Computed values

compound & method & Ga-H distance (new bond in the first product) [Å] & Ga-H Mayer bond order (new bond in the first product) & Hirshfeld charge on the Ga in the first product [e] & Ge-C distance (new bond in the second product) [Å] & Ge-C Mayer bond order (new bond in the second product) & Hirshfeld charge on the Ge in the second product [e] \\
\hline
the gas-phase ligand exchange Ga(CH3)3 + GeH4 → GaH(CH3)2 + GeH3CH3 & ωB97X-D3(BJ) & 1.58 & 0.94 & 0.47 & 1.95 & 1.06 & 0.28 \\